- LaSi2 (I41/amd), 0.2 at.% excess Si: PBEsol + transition-state theory with r²SCAN vibrations (remark: the same calculation in r2SCAN missed its lab check on diffusion in compounds; leaves out a mechanism that could be faster; a lower path may exist) in-plane (basal) diffusion activation energy Q of Si at 300 °C (net atomic transport, not tracer) 1.73 eV, log10 of the mass-transport (not tracer) diffusion coefficient of Si in cm²/s at 100 °C in the basal plane -23.8, log10 of the mass-transport (not tracer) diffusion coefficient of Si in cm²/s at 300 °C in the basal plane -15.7, log10 of the mass-transport (not tracer) diffusion coefficient of Si in cm²/s at 400 °C in the basal plane -13.4
- NiSi2 (Fm-3m), stoichiometric crystal: PBEsol + transition-state theory with r²SCAN vibrations (remark: the same calculation in r2SCAN missed its lab check on diffusion in compounds; which defect holds an off-stoichiometry is unsure; leaves out a mechanism that could be faster) E_a of the net-transport (non-tracer) diffusivity of Si at 300 °C 2.02 eV, log10 of the mass-transport (non-tracer) diffusion coefficient of Si in cm²/s at 100 °C -28.9, log10 of the mass-transport (non-tracer) diffusion coefficient of Si in cm²/s at 300 °C -19.4, log10 of the mass-transport (non-tracer) diffusion coefficient of Si in cm²/s at 400 °C -16.7
- HfSi (Pnma), stoichiometric composition: PBEsol + transition-state theory with r²SCAN vibrations (remark: the same calculation in r2SCAN missed its lab check on diffusion in compounds; a lower path may exist) local Arrhenius slope at 300 °C, as an activation energy, of the net-transport (not tracer) diffusivity of Si in the b direction 3.21 eV, log₁₀(D_b / cm² s⁻¹) for net Si transport at 100 °C (non-tracer) -45.0, log₁₀(D_b / cm² s⁻¹) for net Si transport at 300 °C (non-tracer) -29.9, log₁₀(D_b / cm² s⁻¹) for net Si transport at 400 °C (non-tracer) -25.7
- PdSi (Pnma), 0.2 at% Si above stoichiometry: PBEsol + transition-state theory with r²SCAN vibrations (remark: the same calculation in r2SCAN missed its lab check on diffusion in compounds; a lower path may exist) local Arrhenius slope −k_B ∂ln D/∂(1/T) at 300 °C for net-transport, non-tracer D of Si along c 2.56 eV, base-10 logarithm of the net-transport diffusion coefficient of silicon along [001], as distinct from its tracer value, in cm²/s at 100 °C -34.4, base-10 logarithm of the net-transport diffusion coefficient of silicon along [001], as distinct from its tracer value, in cm²/s at 300 °C -22.7, base-10 logarithm of the net-transport diffusion coefficient of silicon along [001], as distinct from its tracer value, in cm²/s at 400 °C -19.4
- ZrSi (Cmcm), stoichiometric composition: RPBE + transition-state theory with r²SCAN vibrations (remark: the same calculation in r2SCAN missed its lab check on diffusion in compounds; a lower path may exist) activation energy for net-transport (not tracer) diffusion of Si along the a axis at 300 °C 5.58 eV, base-10 logarithm of the net-transport diffusion coefficient of silicon along [100], as distinct from its tracer value, in cm²/s at 100 °C -74.7, base-10 logarithm of the net-transport diffusion coefficient of silicon along [100], as distinct from its tracer value, in cm²/s at 300 °C -48.5, base-10 logarithm of the net-transport diffusion coefficient of silicon along [100], as distinct from its tracer value, in cm²/s at 400 °C -41.2
- Ru₂Si (Pnma), 0.2 at% Si above stoichiometry: r²SCAN + transition-state theory with r²SCAN vibrations (remark: this method missed its lab check on diffusion in compounds; a lower path may exist) local Arrhenius slope −k_B ∂ln D/∂(1/T) at 300 °C for net-transport, non-tracer D of Si along c 2.31 eV, base-10 logarithm of the net-transport diffusion coefficient of silicon along [001], as distinct from its tracer value, in cm²/s at 100 °C -36.0, base-10 logarithm of the net-transport diffusion coefficient of silicon along [001], as distinct from its tracer value, in cm²/s at 300 °C -25.1, base-10 logarithm of the net-transport diffusion coefficient of silicon along [001], as distinct from its tracer value, in cm²/s at 400 °C -22.1, pre-exponential factor of the net-transport (non-tracer) diffusion coefficient of Si along the c axis 2e-05 cm²/s, c-axis diffusion activation volume of Si for net transport, not tracer diffusion 0.88 atomic volumes
- Ta₂Si (I4/mcm), stoichiometric composition: r²SCAN + transition-state theory with r²SCAN vibrations (remark: this method missed its lab check on diffusion in compounds; a lower path may exist) in-plane (basal) diffusion activation energy Q of Si at 300 °C (net atomic transport, not tracer) 6.79 eV, log10 of the mass-transport (not tracer) diffusion coefficient of Si in cm²/s at 100 °C in the basal plane -90.5, log10 of the mass-transport (not tracer) diffusion coefficient of Si in cm²/s at 300 °C in the basal plane -58.4, log10 of the mass-transport (not tracer) diffusion coefficient of Si in cm²/s at 400 °C in the basal plane -49.6, D_0 of Si for net transport (not tracer), ⟂ c 20 cm²/s, activation volume for net-transport (non-tracer) diffusion of Si in the basal plane 1.16 atomic volumes
- Rh₂Si (Pnma), stoichiometric composition: r²SCAN + transition-state theory with r²SCAN vibrations (remark: this method missed its lab check on diffusion in compounds; a lower path may exist) local Arrhenius slope at 300 °C, as an activation energy, of the net-transport (not tracer) diffusivity of Si in the b direction 3.81 eV, log₁₀(D_b / cm² s⁻¹) for net Si transport at 100 °C (non-tracer) -52.0, log₁₀(D_b / cm² s⁻¹) for net Si transport at 300 °C (non-tracer) -34.0, log₁₀(D_b / cm² s⁻¹) for net Si transport at 400 °C (non-tracer) -29.0, pre-exponential D_0 for net mass transport of Si along [010], non-tracer 0.4 cm²/s, activation volume of the non-tracer, net-transport diffusivity of Si in the [010] direction 1.25 atomic volumes
- TiSi (Pnma), 0.2 at% Si above stoichiometry: r²SCAN + transition-state theory with r²SCAN vibrations (remark: this method missed its lab check on diffusion in compounds; leaves out a mechanism that could be faster; a lower path may exist) activation energy for net-transport (not tracer) diffusion of Si along the a axis at 300 °C 3.26 eV, base-10 logarithm of the net-transport diffusion coefficient of silicon along [100], as distinct from its tracer value, in cm²/s at 100 °C -46.1, base-10 logarithm of the net-transport diffusion coefficient of silicon along [100], as distinct from its tracer value, in cm²/s at 300 °C -30.8, base-10 logarithm of the net-transport diffusion coefficient of silicon along [100], as distinct from its tracer value, in cm²/s at 400 °C -26.5, Arrhenius prefactor of the a-axis net-transport (non-tracer) diffusivity of Si 0.008 cm²/s, activation volume for net-transport (non-tracer) diffusion of Si along the a axis 0.31 atomic volumes
- TiSi₂ (Cmcm), 0.2 at% Si above stoichiometry: r²SCAN + transition-state theory with r²SCAN vibrations (remark: this method missed its lab check on diffusion in compounds; leaves out a mechanism that could be faster; a lower path may exist) activation energy for net-transport (not tracer) diffusion of Si along the a axis at 300 °C 2.30 eV, base-10 logarithm of the net-transport diffusion coefficient of silicon along [100], as distinct from its tracer value, in cm²/s at 100 °C -31.2, base-10 logarithm of the net-transport diffusion coefficient of silicon along [100], as distinct from its tracer value, in cm²/s at 300 °C -20.3, base-10 logarithm of the net-transport diffusion coefficient of silicon along [100], as distinct from its tracer value, in cm²/s at 400 °C -17.3, Arrhenius prefactor of the a-axis net-transport (non-tracer) diffusivity of Si 0.8 cm²/s, activation volume for net-transport (non-tracer) diffusion of Si along the a axis 1.00 atomic volumes
- Hf₂Si (I4/mcm), 0.2 at% Hf above stoichiometry: r²SCAN + transition-state theory with r²SCAN vibrations (remark: this method missed its lab check on diffusion in compounds; a lower path may exist) local Arrhenius slope −k_B ∂ln D/∂(1/T) at 300 °C for net-transport, non-tracer D of Si along c 2.08 eV, base-10 logarithm of the net-transport diffusion coefficient of silicon along [001], as distinct from its tracer value, in cm²/s at 100 °C -30.7, base-10 logarithm of the net-transport diffusion coefficient of silicon along [001], as distinct from its tracer value, in cm²/s at 300 °C -20.9, base-10 logarithm of the net-transport diffusion coefficient of silicon along [001], as distinct from its tracer value, in cm²/s at 400 °C -18.1, pre-exponential factor of the net-transport (non-tracer) diffusion coefficient of Si along the c axis 0.003 cm²/s, c-axis diffusion activation volume of Si for net transport, not tracer diffusion 0.48 atomic volumes
- NbSi₂ (P6₂22), 0.2 at% Si above stoichiometry: r²SCAN + transition-state theory with r²SCAN vibrations (remark: this method missed its lab check on diffusion in compounds; a lower path may exist) in-plane (basal) diffusion activation energy Q of Si at 300 °C (net atomic transport, not tracer) 2.64 eV, log10 of the mass-transport (not tracer) diffusion coefficient of Si in cm²/s at 100 °C in the basal plane -37.5, log10 of the mass-transport (not tracer) diffusion coefficient of Si in cm²/s at 300 °C in the basal plane -25.0, log10 of the mass-transport (not tracer) diffusion coefficient of Si in cm²/s at 400 °C in the basal plane -21.6, D_0 of Si for net transport (not tracer), ⟂ c 0.02 cm²/s, activation volume for net-transport (non-tracer) diffusion of Si in the basal plane 0.02 atomic volumes
- Ni2Si (Pnma), 0.2 at.% excess Ni: RPBE + transition-state theory with r²SCAN vibrations (remark: the same calculation in r2SCAN missed its lab check on diffusion in compounds; a lower path may exist) local Arrhenius slope at 300 °C, as an activation energy, of the net-transport (not tracer) diffusivity of Si in the b direction 1.35 eV, log₁₀(D_b / cm² s⁻¹) for net Si transport at 100 °C (non-tracer) -24.0, log₁₀(D_b / cm² s⁻¹) for net Si transport at 300 °C (non-tracer) -17.7, log₁₀(D_b / cm² s⁻¹) for net Si transport at 400 °C (non-tracer) -15.9
- ScSi (Cmcm), 0.2 at% Sc above stoichiometry: PBEsol + transition-state theory with r²SCAN vibrations (remark: the same calculation in r2SCAN missed its lab check on diffusion in compounds; a lower path may exist) local Arrhenius slope −k_B ∂ln D/∂(1/T) at 300 °C for net-transport, non-tracer D of Si along c 1.13 eV, base-10 logarithm of the net-transport diffusion coefficient of silicon along [001], as distinct from its tracer value, in cm²/s at 100 °C -18.1, base-10 logarithm of the net-transport diffusion coefficient of silicon along [001], as distinct from its tracer value, in cm²/s at 300 °C -12.8, base-10 logarithm of the net-transport diffusion coefficient of silicon along [001], as distinct from its tracer value, in cm²/s at 400 °C -11.3
- IrSi (Pnma), 0.2 at% Si above stoichiometry: RPBE + transition-state theory with r²SCAN vibrations (remark: the same calculation in r2SCAN missed its lab check on diffusion in compounds; the perfect crystal would probably distort at 0 K; a lower path may exist; the crystal distorts easily, so it may depend on the cell; may not be converged with the cell's size) activation energy for net-transport (not tracer) diffusion of Si along the a axis at 300 °C 2.47 eV, base-10 logarithm of the net-transport diffusion coefficient of silicon along [100], as distinct from its tracer value, in cm²/s at 100 °C -35.3, base-10 logarithm of the net-transport diffusion coefficient of silicon along [100], as distinct from its tracer value, in cm²/s at 300 °C -23.6, base-10 logarithm of the net-transport diffusion coefficient of silicon along [100], as distinct from its tracer value, in cm²/s at 400 °C -20.4
- CoSi2 (Fm-3m), 0.2 at.% excess Si: r²SCAN + transition-state theory with r²SCAN vibrations (remark: this method missed its lab check on diffusion in compounds; a lower path may exist) E_a of the net-transport (non-tracer) diffusivity of Si at 300 °C 2.76 eV, activation volume for net-transport (non-tracer) diffusion of Si 0.53 atomic volumes